{"formula": "monoclinic C8H20I4N2Pb", "sg": "P2_1/c", "xc": "r2SCAN+rVV10", "atomic volume [Å3/atom]": 13}
{"formula": "orthorhombic Sm2Ni3Si5", "sg": "Ibam", "xc": "r2SCAN meta-GGA", "atomic volume [Å3/atom]": 15}